Calculated properties

Task: estimate the PET-OMat-S (machine-learned potential) result for hexagonal Mg6Y2Zr (P6/mmm, no. 191).
Answer: B_0 43 GPa

Task: estimate the r²SCAN result for monoclinic Ti2CoIn (C2/m, no. 12).
Answer: volume 16.7 Å³/atom